DFT results

1. intermetallic Ti2Fe3Ga (space group P63/mmc, hexagonal), on the lattice of Zr2Fe3Ga: PBE (remark: doubtful) net moment 0.58 μB per atom